DFT-PBEsol predicts that KSrHfBiO6 (space group P4/nmm) has an E_f of -2.32 eV atom⁻¹.
DFT-PBE gives BaSrTi2O6 (space group Pm) (remark: doubtful) a harmonic average of the effective mass of holes over crystal directions of 1.237 m₀.